DFT results

## Mo((CH3)3CN)2(N(CH3)2)2 adsorbed on Mo(110) precovered with 24.0 B per nm², cell cross-section 1.75 nm^2
rev-vdW-DF2 results
remark: this method missed its lab check on clean surfaces; the search may have missed a lower arrangement of the layer; it binds differently on the clean surface
change in adsorption energy from the clean surface (positive if weaker): 0.75 eV

## adsorbed GeH4 on the clean (001) surface of C54-TiSi2, coverage 0.64 per nm², reacted: split into GeH3 (on Si and Ti) and H (on Si and Ti), 1 Ge-H bond opened
rev-vdW-DF2 results
remark: not checked against measurements; the thin slab distorts; the surface is metastable, as it has a lower form; other products may be lower
reactive adsorption energy from the gas (negative if exothermic): -1.28 eV